AlN(10-10), with one F on each top Al and one H on each top N, surface F atom (bonded to Si of the adsorbate; accepting an H bond from N; 0.9 Å above the adsorbate-free surface's top heavy atom) beside reacted SiH2Cl2 (split into ClFH2Si (with F from the slab, with no bond to the surface) and Cl (on Al)), coverage 1.08 per nm²
functional: PBEsol ΔSCF on r2SCAN+rVV10 geometries
remark: its lab check passed, but had no case like this; other products may be lower
E_B(F 1s) (adsorbate-free surface E_vac = 0, calibrated to one experimental line): 692.83 eV

amorphous InGaO_x (In/Ga = 3/1), O atom (bonded to 3 In; 2.49 Å from the defect) at an O vacancy holding two H (charge 0; as two H on metals; the missing O was bonded to 3 In and 1 Ga; nearest metals Ga at 2.1 Å, In at 2.2 Å, In at 2.2 Å, In at 2.3 Å and In at 3.6 Å)
functional: r2SCAN meta-GGA
remark: not checked against measurements; a learned potential made the glass; with the core hole its sign may differ
O 1s BE shift (initial state only) vs. mean O BE of the defect-free film: -0.56 eV
ΔE_B(O 1s, initial state) with respect to the same site in the defect-free cell: -0.10 eV

Ge(OH)F2-GeH3 + HO2⁻ reaction (aqueous Ge-Ge oxidation, cluster model of Ge), 3 further explicit waters, etchant at 1 mol/L, multistep oxidation
functional: LC-ωPBE-D3(BJ)/SMD//B3LYP-D4
remark: this method missed its lab check; B3LYP-D4 and ωB97M-V disagree, so the saddle may be misplaced; ωB97M-V's barriers for Ge and SiGe are far above those from measured etch rates
ΔG‡ at 25 °C (maximum rise in G from the reactants or any prior on- or off-path minimum): 130.1 kJ/mol
log10 of the reaction rate per bond in 1/s from the Eyring equation at 25 °C with 1 M etchant: -10.0

Pd/ZrN(100) (single adatom, bare surface)
functional: r2SCAN+rVV10
remark: the program warned about an electronic state
closest N separation at the energetically most favourable adsorption site: 2.07 Å
height h at the preferred adsorption site, above the top atom of the clean surface: 1.86 Å
atoms-in-molecules (AIM) charge at the lowest-energy site: -0.68 e
adatom spin moment magnitude (Hirshfeld) at the preferred adsorption site: 0.60 μB

Cu3Sn (Pmmn), D0a structure, axes b < c < a, in tension along [001], other stresses relaxed
functional: r2SCAN meta-GGA
true stress at 1% elongation: 0.79 GPa
true stress at 2.5% elongation: 1.88 GPa
true stress at 5% elongation: 3.52 GPa
true stress at 7.5% elongation: 4.96 GPa
true stress at 10% elongation: 5.88 GPa
true stress at 12.5% elongation: 6.38 GPa

oxygen interstitial near the heterointerface of an amorphous ZrO2 film on amorphous Al2O3, 0.2 Å into the amorphous Al2O3 from interface 2, bonded to 1 Al + 1 O + 2 Zr at charge 0, bonded to 2 Al + 1 Zr at charge -2
functional: TASK
remark: one site in one model; the defect moves or rebonds away from this site; not converged with the cell's size; its depth differs with its charge; the same calculation in HSE06 missed its lab check
effective electron correlation energy, U_eff, of the defect in charge state -1: -0.39 eV

gas-phase dissociation V(SiH3)3⁻ (rearranged) → V(SiH3)2⁻ + SiH3
functional: ωB97M-V//ωB97X-D3(BJ)
remark: not checked against measurements
dissociation energy D_0: 2.34 eV

hydroxylated monoclinic ZrO2(001) surface (7.5 bridging OH/nm²), C atom (in C6H17HfN2O; bonded to 3 H and N; one of 2 alike) of the adsorbed product of the step O-Hf(NEtMe)3* + H2O → O-Hf(NEtMe)2(OH)* + HNEtMe (earlier: Hf(NEtMe)4 binds at O-H and loses NEtMe as HNEtMe), coverage 0.93 per nm²
functional: HSE06 ΔSCF on r2SCAN+rVV10 geometries
remark: not checked against measurements; the product may have lower forms
C 1s core-level shift (CLS) vs. C bonded to 3 H and N in gas-phase TEMAH, averaged over 4 such atoms: -0.61 eV

α-cristobalite SiO2(101) slab bearing 4.9 single silanols (≡Si-OH) per square nanometer of surface, band of the O-H stretch of OH bonded to Si (one mode per cell) at the reacting site after the step Hf-O-H* + ZnEt2 → Hf-O-ZnEt* + C2H6 (earlier: HfCl4 binds at O-H and loses Cl as HCl, then H2O replaces the grafted group's Cl with OH, releasing HCl (three times)), 1.6 nm² cell
functional: DFT (PBEsol)
remark: such values missed their lab check in r2SCAN+rVV10; another conformer than in r2SCAN+rVV10; the product may have lower forms
harmonic normal-mode frequency: 3617 cm⁻¹

pristine NiAl(110), ordered monolayer of the phosphonic acid C2H7O3P (R-PO(OH)2 → RPO3H* + ½ H2, R = ethyl)
functional: BEEF-vdW on rev-vdW-DF2 geometries
remark: this kind of calculation missed its lab check
surface density that minimises the energy per molecule, of the two values 3.46 and 4.33: 4.33 molecules/nm²

reaction MoH2(Cp)* → MoH2* + (Cp)* on Si-terminated Mo5Si3(110)
functional: r2SCAN+rVV10//rev-vdW-DF2
remark: the same calculation in rev-vdW-DF2 missed its lab check; the saddle has no imaginary mode on a rigid slab; the barrier may be far too high, as the path may not begin at the reactant's lowest pose
E_TS − E_IS, with the adsorbed reactant as initial state: 2.61 eV

isolated Bi atom adsorbed on a bare, distorted cubic TaN(100) slab
functional: transition-state theory on rev-vdW-DF2
remark: the same calculation in r2SCAN+rVV10 missed its lab check on barriers; a soft, vacancy-free slab, unlike the real crystal
hopping rate per path in the second easiest direction at 25 °C: 6800 s⁻¹
hopping rate per path in the second easiest direction at 100 °C: 290000 s⁻¹
hopping rate per path in the second easiest direction at 250 °C: 2.1e+07 s⁻¹
hopping rate per path in the second easiest direction at 400 °C: 2.3e+08 s⁻¹

alpha-alumina (R-3c), Mg at the Al position neighboring Zn at the Al position (Mg_{Al}–Zn_{Al}), charge -1, spin 1/2, about C1 symmetry, nucleus: O with 3 Al at 1.82 to 1.96 Å and 1 Mg at 2.09 Å, 2.73 Å from the atom with the most spin
functional: r2SCAN on HSE06 geometries
remark: HSE06, which gave the structure, may spread the hole too far
Voronoi spin population of the atom: 0.068 electrons

4H-silicon carbide (P63mc), Mg at the Si position neighboring the O interstitial (Mg_{Si}–O_{i}), in its lowest form at each charge
functional: r2SCAN meta-GGA
remark: not checked against measurements
(0/−1) acceptor level above the valence band: 0.58 eV
dε(0/-1)/dP, referenced to the VBM: 5 meV/GPa
pressure coefficient of E_C − ε(0/-1): -3 meV/GPa

amorphous GaZnO_x (Ga/Zn = 1/5), Zn atom (bonded to 4 O; 3.93 Å from the defect) at interstitial H (charge +1; as a hydroxyl; nearest metals Zn at 2.4 Å, Zn at 2.5 Å, Zn at 2.6 Å, Zn at 2.8 Å and Zn at 2.8 Å)
functional: LAK on r2SCAN geometries
remark: such values missed their lab check; a learned potential made the glass
C_Q (e²qQ/h) of ⁶⁷Zn: 23.2 MHz

bare beta-Ga2O3(010), reaction GaCl3(NMe3)* + 3 H* (on O) → Ga vacancy holding 3 H + GaCl3(NMe3)(g) at a top Ga atom (originally bonded to 3 O), 1.37 nm² cell
functional: ωB97M-V//r2SCAN+rVV10
remark: not checked against measurements; a state may be metastable; the surface is metastable, as it has a lower form
desorption energy of the etching product: 2.89 eV

acidic In–As hydrolysis (cluster: In(OH)2(H2O)-AsH2, model for: InAs, etchant: aq. H3O⁺), 3 further explicit waters, etchant at 1 mol/L, hydrolysis
functional: PBE0-D3(BJ)/SMD//B3LYP-D4
remark: this method missed its lab check; the change with temperature is unreliable; the metal has fewer neighbors than in many solids, so may react far more easily than its film; the metal may hold too few waters; ωB97M-V's barriers on metals are below measured ones
log10 of the reaction rate per bond in 1/s from the Eyring equation at 80 °C with 1 M etchant: -0.3

a-As2Se3, reaction As-As + H2 → As-H + H-As of one molecule with one As-As bond, at one 2.54 Å bond picked for a low product, with the attacked As bonded to 2 Se and 1 As, and the leaving As to 2 Se and 1 As at angles of 84° and 114° to the bond
functional: r2SCAN+rVV10
remark: a learned potential made the glass
zero-point contribution to the precursor-state energy (referenced to the gas-phase molecule and pristine glass): 0.08 eV
reaction-energy zero-point correction ΔZPE (free gas and pristine glass as reference): 0.14 eV

ferroelectric o-phase (Pca21) Hf0.5Zr0.5O2 (001) layer between two grounded Mo (110) contacts, 8 cation planes thick, ordered alloy, bcc Mo strained to fit the film, abrupt single-domain model, polarization counted from cubic fluorite, with Mg in place of all the outermost cations and 1 O removed for each outermost cation at its top interface, at the top electrode
functional: r2SCAN+rVV10
remark: this method missed its lab check; includes any change in the interface's bonding
electron barrier change ΔΦ_n upon polarization switching (away from the electrode minus toward it): 0.18 eV
λ_eff: 0.016 Å

amorphous In-Zn oxide (In:Zn = 2:1), O atom (bonded to 3 In and 1 Zn; 3.42 Å from the defect) at an O vacancy (charge +2; the missing O was bonded to 3 In; nearest metals In at 2.1 Å, In at 2.5 Å, In at 2.8 Å, Zn at 3.0 Å and Zn at 3.3 Å)
functional: r2SCAN meta-GGA
remark: not checked against measurements; a learned potential made the glass; includes a lasting rearrangement of the glass; without the cell's charged background, about 0.2 eV higher per unit of positive charge; with the core hole its sign may differ
O 1s BE shift (initial state only) vs. mean O BE of the defect-free film: -0.17 eV
ΔE_B(O 1s, initial state) with respect to the same site in the defect-free cell: -0.04 eV

hydroxylated (001) surface of anatase TiO2, bearing 4.7 terminal OH groups per square nanometre, reaction O-H* + Zr(NMe2)4 → O-Zr(NMe2)3* + HNMe2 (first ligand exchange), 1.28 nm² cell
functional: HSE06-D3(BJ)//r2SCAN+rVV10
remark: not checked against measurements
reaction energy at the most stable site found, from separated reactants to separated products: -2.00 eV

lone Ni adatom at a square-microfaceted A step on Ag(111)
functional: r2SCAN+rVV10
remark: this method missed its lab check on metal adatoms; functionals disagree on its spin
adatom adsorption energy at the lower step edge, referenced to the isolated atom (negative if bound): -3.319 eV

transition state 1 in the aqueous-phase Zr–O scission of the ZrO2 model cluster Zr(OH)3-OZr(OH)3 by H3PO4, 1 further explicit water, etchant at 1 mol/L, a path on which the metal first binds the new group; at this point: Zr-O forms
functional: B3LYP-D4/C-PCM
Zr-O bond distance (bond to the leaving group): 1.970 Å
imaginary frequency (absolute value): 91 cm⁻¹
r(Zr–O, forming): 3.213 Å
bond angle between the attacking and departing groups: 83 °

PtAl (P213), freestanding 1.22 nm (100) film, 10 atomic layers, both faces Al/Pt-terminated and cut 0.92 Å above the next Al/Pt layer, with 4.2 Cl atoms/nm² adsorbed in an ordered layer on the top face
functional: r2SCAN meta-GGA
remark: not checked against measurements
energy of adsorption per chlorine atom from 1/2 Cl2, negative when bound, neglecting zero-point vibrations: -2.18 eV